Computed values

YBa2NbO6 (space group P4/mmm) by PBEsol => ΔE_f -3.1 eV per atom
Ru2SbS (space group Pmm2) by LDA => ΔE_f -0.1 eV per atom
ordered AgBiSe1.5S0.5 (space group Imm2) by PET-MAD-S 1.6 (machine-learned potential) => ΔE_f -0.3 eV per atom
Ti3Nb2C2N3 (space group R3m) by PBE => ΔE_f -1.2 eV per atom